DFT results

NaIO2Br2 in Cmcm
functional: LAK
remark: doubtful
directional harmonic mean hole mass ⟨1/mh*⟩⁻¹: 1.979 m₀